Computed values

We ran DFT-r2SCAN on Ti2NbMoSi8 (C222) (remark: doubtful: it includes the strain energy of another functional's geometry) and found that its ΔH_mix relative to TiMoSi4 (F222) and TiNbSi4 (F222) is 3.484 meV per atom.